When a Ta atom occupying a Ga lattice site in zinc blende GaAs (charge +1, spin 1/2, about D2d symmetry, nucleus: As with 4 Ga at 2.45 to 2.46 Å, 4.73 Å from the atom with the most spin, mean of 4 alike) is calculated with HSE06, the ⁷⁵As NQCC is -4.48 MHz, the asymmetry parameter η is 0.65, the spin density integrated over the atom's Voronoi cell is 0.004 electrons and the p-orbital spin population in the atom's PAW sphere is 0.001 electrons.